Within r²SCAN, Ca₂InGa₂GeSi₂O₁₂F [P2₁/m] is found to have a computed band-gap energy of 3.1 eV.
TiVC₂ [Fd-3m] was studied in linear response in r²SCAN, where its λ_e-ph equals 0.56.
MgGeP2 [I-42d] was studied in r²SCAN+rVV10, where its volume equals 22 Å3/atom.
CaCuPt₂O₆ [C2/m] was studied in r²SCAN+U (remark: the magnetic order is undecided), where its maximum magnetic moment on an individual atom equals 0.70 Bohr magnetons, its μ_0M equals 0.00 T and its energy of the lowest non-ferromagnetic order relative to the ferromagnetic state equals 0.0 meV per magnetic atom.
Within MPB, on r²SCAN+rVV10 with the gap of HSE06, Cu₂In₂TiS₄ [P4₂/mcm] is found to have a smallest distance between the centers of two waveguides for 1310 nm light of 1015 nm.
Within r²SCAN+rVV10, YSbO₃ [Pnma] is found to have an E_f of -2.6 eV per atom.
Cs₃Bi₂V₃O₁₂ [Cc] was studied in r²SCAN, where its G-modulus equals 22 GPa and its Young's modulus (Y) equals 55 GPa.
Within r²SCAN, YSbS₃ [Pnma] is found to have a total magnetic moment per atom of 0.0 μB/atom.
Experiment gives Fe3O4 (Fd-3m) a density of 5.2 g/cm³ (293 K) and a cohesive energy of 4.97 eV per atom (cubic, atomization enthalpy at 298 K, thermochemical cycle). magnetite (ferroferric oxide) was studied in r²SCAN, where its mass density equals 5.28 g/cm³, its energy relative to competing phases equals -31 meV per atom, its E_coh equals 5.26 eV per atom and its DOS(E_F) equals 0.45 per eV per atom.
NH6AsO4 [I-42d] was studied in HSE06, where its computed direct gap E_g^dir equals 6.45 eV.
Within perturbation theory (r²SCAN), GaGe₂AsTe₆ [R3] (temperature: 600, bands: hse06, carriers: holes, doping: 19) is found to have a high-frequency dielectric constant used as input to AMSET of 17.8.
Within r²SCAN, TiRu3O8 [Immm] (remark: the magnetic order is undecided) is found to have a maximum magnetic moment on an individual atom of 1.03 Bohr magnetons, a μ_0M of 0.00 T and an unsigned degree of spin polarisation at E_F of 0.00 %.